HSE03 run on V3Co [Pm-3n], +3% uniaxial strain along [110] finished: atomic volume = 12.3 Å^3/atom
SevenNet-l3i5 (machine-learned potential) run on C2CrMo2 [R-3m] finished: GH = 89.98 GPa, Young's modulus (Voigt–Reuss–Hill average) = 245.6 GPa, stiffness matrix element C11 = 405.1 GPa, stiffness matrix element C12 = 218.7 GPa, stiffness matrix element C13 = 259.2 GPa, stiffness matrix element C33 = 462.2 GPa
PBEsol run on O6SrTa2 [C2/m], +1.5% (100) biaxial strain finished: conduction-band effective mass = 1.12 m0
LDA run on C8H2Cl4O4 [C2/m], at a pressure of 6 GPa finished: calculated band-gap energy = 3.07 eV
PBEsol run on Ag4AuIn3 [P2/m] finished: formation energy per atom = -0.06 eV atom⁻¹
r2SCAN run on hexagonal B2Ti finished: mean density of states in a window of roughly ±0.2 eV centred on EF = 0.130 states/eV per atom
PBEsol+DMFT run on BaCo2Si [P63/mmc], -1.2% biaxial strain in the (0001) plane finished: maximum long-time d-shell magnetic moment in the paramagnetic phase = 0.407 Bohr magnetons, maximum short-time (τ = 0) d-shell moment = 1.396 Bohr magnetons, m*/m_band = 1.634
r2SCAN run on B2 Mo0.5W0.5 [Pm-3m] (remark: without LO-TO splitting) finished: highest phonon wavenumber at q = 0 (without LO–TO splitting) = 187 cm⁻¹